Calculated properties

- tetragonal RuPt5Pd4 (110) (P4/mmm, tetragonal), 5.8 Å thick film: HSE06 average DOS within approximately ±0.2 eV of the Fermi level 0.765 states/eV per atom
- tetragonal YZn2Ga2 (P4/nmm, tetragonal): r²SCAN average DOS within approximately ±0.2 eV of the Fermi level 0.218 states/eV per atom